{"formula": "A15-type V3Ge", "case": "Ru(Ge), 1 in 8", "xc": "r2SCAN", "ΔE_sub [eV]": 0.24}
{"formula": "trirutile zinc tantalate", "case": "Bi(Ta), 1 in 8", "xc": "BEEF-vdW", "remark": "doubtful: it includes the strain energy of another functional's geometry", "ΔE_sub [eV]": 7.54}
{"formula": "Ca2CoSi2O7", "sg": "P-421m", "case": "Y substituting for Ca, 1 in 8", "xc": "r2SCAN", "ΔE_sub [eV]": 0.57}
{"formula": "CZTSe", "sg": "#121", "case": "Sb(Sn), 1 in 4", "xc": "LDA", "remark": "doubtful: it includes the strain energy of another functional's geometry", "ΔE_sub [eV]": 1.06}
{"formula": "Zn2KBO3Br2", "sg": "#155", "case": "Sb(Zn), 1 in 14", "xc": "r2SCAN", "ΔE_sub [eV]": 3.87}
{"formula": "Ruddlesden-Popper ZrBa2O4", "case": "Pb(Zr), 1 in 5", "xc": "PBEsol", "ΔE_sub [eV]": 7.74}
{"formula": "ZnLa2Ge", "sg": "#225", "case": "Gd(La), 1 in 16", "xc": "PET-OMat-S (machine-learned potential)", "ΔE_sub [eV]": 0.09}
{"formula": "GaZnZr4C2", "sg": "#187", "case": "Nb(Zr) (site 1 of 2), 1 in 16", "xc": "HSE06", "ΔE_sub [eV]": 0.14}
{"formula": "PdSrSb", "sg": "#109", "case": "La(Sr), 1 in 10", "xc": "r2SCAN", "ΔE_sub [eV]": -0.70}
{"formula": "AlGa5As5Sb", "sg": "#8", "case": "S(Sb), 1 in 4", "xc": "r2SCAN", "remark": "doubtful", "ΔE_sub [eV]": -0.41}
{"formula": "C40 CrSi2", "sg": "P6222", "case": "S substituting for Si, 1 in 18", "xc": "r2SCAN+rVV10", "remark": "doubtful: it includes the strain energy of another functional's geometry", "ΔE_sub [eV]": 2.67}
{"formula": "xifengite (Fe5Si3)", "case": "Ti(Fe) (15-fold site), 1 in 20", "xc": "SevenNet-0 (machine-learned potential)", "ΔE_sub [eV]": -1.64}
{"formula": "SnIn3Zn4Ba2", "sg": "#21", "case": "Cu(Zn) (site 2 of 3), 1 in 12", "xc": "PBEsol", "remark": "doubtful", "ΔE_sub [eV]": 0.44}
{"formula": "Nb5Mo", "sg": "P4/mmm", "case": "Ti substituting for Nb (site 1 of 3), 1 in 20", "xc": "HSE06", "remark": "doubtful: it includes the strain energy of another functional's geometry", "ΔE_sub [eV]": 0.29}
{"formula": "MgAgSb", "sg": "I-4c2", "case": "Te substituting for Sb, 1 in 8", "xc": "PBEsol", "ΔE_sub [eV]": 0.07}
{"formula": "CuPtBa2Sb2", "sg": "#187", "case": "Ge(Sb) (next to 3 Pt), 1 in 8", "xc": "HSE06", "ΔE_sub [eV]": 0.95}